Y2Cu3Si (No. 25), Al dopant on a Si site (Al_Si), 1 of 4 replaced by r2SCAN meta-GGA => lattice constant a 3.650 Å, lattice constant b 4.158 Å, lattice constant c 7.321 Å, mean distance from the doped site to its 3 nearest neighbours 2.432 Å, change in volume per atom 0.764 %